(101) surface of α-cristobalite SiO2 with 4.9 Q³ silanols/nm², band of the bend of OH bonded to Si (2 modes per cell) at the reacting site after the step O-H* + Si(nPr)Cl3 → O-Si(nPr)Cl2* + HCl, 1.6 nm² surface cell by DFT-PBEsol (remark: not checked against measurements; the product may have lower forms; less sure, as it couples to atoms that were held; rough, from few k-points) -> infrared intensity (per cell, summed over both in-plane directions) 93 km/mol
Si(001)-(2×1) surface terminated with hydrogen except at the reaction site, band of the Ge-H stretch of GeH bonded to Ge and Si (one mode per cell) at the reacting site after the step GeH3* → GeH* + H2(g) (at the two atoms of one dimer (Ge-GeH3 and Ge-H)), 2.4 nm² surface cell by DFT-PBEsol (remark: not checked against measurements; the product may have lower forms) -> infrared intensity (per cell, field normal to the surface) 11 km/mol
β-Si3N4(0001) surface terminated with 6.0 NH2 and 6.0 NH per nm², band of the antisymmetric N-H stretch of weakly hydrogen-bonded NH2 bonded to Si (the lower in wavenumber of 2 such; one mode per cell) at the reacting site after the step Mo(CO)6 → Mo(CO)5* + CO, 1.5 nm² surface cell by rev-vdW-DF2 (remark: not checked against measurements; the product may have lower forms) -> infrared intensity (per cell, field normal to the surface) 7.4 km/mol
bare Cu(111), band of the C-H stretch of CH bonded to two C and Cu (one mode per cell) at the reacting site after the step aniline → NHPh* + H* (aniline dissociates at a bond to H), 0.9 nm² cell by r2SCAN+rVV10 (remark: not checked against measurements; the product may have lower forms) -> infrared intensity (per cell, field normal to the surface) 0.2 km/mol
clean Si0.75Ge0.25(001)-2×1, band of the Ge-H stretch of GeH3 bonded to Si (one mode per cell) at the reacting site after the step GeH4(g) → GeH3* + H* (at the two atoms of one dimer (bare Si and bare Si)), 2.4 nm² surface cell by rev-vdW-DF2 (remark: not checked against measurements; the product may have lower forms) -> infrared intensity (per cell, field normal to the surface) 35 km/mol
AlN(10-10) with all Al on-top sites singly occupied by NH2 and all N on-top sites by H, band of the Mo-Cl stretch of Cl bonded to Mo (one mode per cell) at the reacting site after the step N-H* + MoO2Cl2 → N-MoO2Cl* + HCl, 0.9 nm² surface cell by rev-vdW-DF2 (remark: not checked against measurements; the product may have lower forms; less sure, as it couples to atoms that were held) -> infrared intensity (per cell, field normal to the surface) 7.0 km/mol
otherwise H-covered Ge(001)-2×1, with its top layer of Si, band of the bend of H bonded to two Si (the lower in wavenumber of 2 such; one mode per cell) at the reacting site after the step Cl* + H* → HCl(g) (with both atoms from the first of two neighbouring top atoms that aren't dimerised (SiH-Cl and SiH-H); each site atom also has an outer H), 2.6 nm² surface cell by DFT-PBEsol (remark: not checked against measurements; the product may have lower forms; rough, from few k-points) -> infrared intensity (per cell, summed over both in-plane directions) 75 km/mol
otherwise H-covered 4H-SiC(000-1) with bilayer steps, band of the bend of CH bonded to three Si (2 modes per cell) at the reacting site after the step SiH4(g) → SiH3* + H* (at an atom of a step's edge and the lower terrace's nearest (bare Si and bare C); with very narrow terraces), 2.6 nm² surface cell by r2SCAN+rVV10 (remark: not checked against measurements; the product may have lower forms) -> infrared intensity (per cell, field normal to the surface) 2.9 km/mol
bare ruthenium (0001) substrate, band of the torsion of CH3 bonded to N (the lower in wavenumber of 2 such; 4 modes per cell) at the reacting site after the step Hf(NMe2)4 → Hf(NMe2)3* + NMe2*, 1.0 nm² surface cell by r2SCAN+rVV10 (remark: not checked against measurements; the product may have lower forms) -> infrared intensity (per cell, field normal to the surface) 0.7 km/mol
hydroxylated α-Al2O3(0001) surface with 15.3 bridging OH groups per nm², band of the O-H stretch of hydrogen-bonded OH bonded to two Al (the highest in wavenumber of 3 such; one mode per cell) at the reacting site after the step O-H* + MoF6 → O-MoF5* + HF, 1.4 nm² surface cell by r2SCAN+rVV10 (remark: not checked against measurements; the product may have lower forms) -> infrared intensity (per cell, field normal to the surface) 73 km/mol
clean Si0.25Ge0.75(001)-2×1, band of the antisymmetric Si-H stretch of SiH2 bonded to two Si (one mode per cell) at the reacting site after the step Si2H6(g) → Si2H5* + H* (at the two atoms of one dimer (bare Si and bare Si)), 2.5 nm² surface cell by DFT-PBEsol (remark: not checked against measurements; the product may have lower forms; rough, from few k-points) -> infrared intensity (per cell, summed over both in-plane directions) 94 km/mol
hydroxylated monoclinic HfO2(-111), with 2.3 terminal OH and 2.3 bridging OH per nm², band of the bend of NH bonded to C and Hf (mixed with the skeletal bend at OH bonded to two Hf; the lower in wavenumber of 2 such; one mode per cell) at the reacting site after the step OH* + aniline → NHPh* + H2O, 1.3 nm² cell by rev-vdW-DF2 (remark: not checked against measurements; the product may have lower forms; less sure, as it couples to atoms that were held) -> infrared intensity (per cell, field normal to the surface) 31 km/mol
Si0.5Ge0.5(100)-(2×1):H (one H bonded to each dimer atom), band of the Si-H stretch of SiH bonded to two Ge and Si (mixed with the Si-H stretch of SiH bonded to three Ge; 2 modes per cell) at the reacting site before the step Si-H* + Hf(NMe2)4 → Si-Hf(NMe2)3* + HNMe2, 1.2 nm² surface cell by DFT-PBEsol (remark: not checked against measurements; one random arrangement of the alloy) -> infrared intensity (per cell, field normal to the surface) 45 km/mol
hydroxylated MgO(111), with 13.1 bridging OH per nm², band of the antisymmetric Mo-O stretch of O bonded to Mo (one mode per cell) at the reacting site after the step O-H* + MoO2Cl2 → O-MoO2Cl* + HCl, 0.9 nm² surface cell by DFT-PBEsol (remark: not checked against measurements; the product may have lower forms) -> infrared intensity (per cell, field normal to the surface) 0.0 km/mol
bare cobalt (0001) substrate, band of the scissor of CH2 bonded to C and S (one mode per cell) at the reacting site after the step EtSH → SEt* + H* (EtSH dissociates at a bond to H), 0.8 nm² surface cell by r2SCAN+rVV10 (remark: not checked against measurements; the product may have lower forms) -> infrared intensity (per cell, field normal to the surface) 0.0 km/mol